DFT results

a complex of one oxygen vacancy and 2 hydrogen atoms near the interface of HfO2 on Ge(001) (0.4 Å inside the amorphous HfO2 layer from interface 1, the top (001) Ge face) was studied in DFT-HSE06 (remark: one site in one model; its rebonding leaves an atom further out short of a bond; this method missed its lab check), where its isotropic hyperfine coupling constant A_iso of the 73Ge nucleus with the most spin density, charge state -1 equals -378.7 MHz.

an interstitial H defect in the near-interface region of a HfO2/SiO2/Si0.75Ge0.25(001) stack with the Si0.75Ge0.25 strained to match Si (0.1 Å into the Si0.75Ge0.25 from interface 1, the upper (001) face of Si0.75Ge0.25 against SiO2, bonded to 1 Ge + 1 Si at charge +1, bonded to 1 Si at charge -1) was studied in DFT-HSE06 (remark: one site in one model; this method missed its lab check), where its isotropic hyperfine coupling constant A_iso of the 73Ge nucleus with the most spin density, charge state 0 equals -112.6 MHz.

Within DFT-HSE06, a Ge vacancy near the Al2O3/Ge(001) interface (in Ge, 3.3 Å from interface 1 (upper Ge(001) face in contact with Al2O3), site coordinated by 4 Ge) (remark: one site in one model; its rebonding leaves an atom further out short of a bond; this method missed its lab check) is found to have an isotropic hyperfine coupling constant A_iso of the 73Ge nucleus with the most spin density, charge state +1 of -125.9 MHz.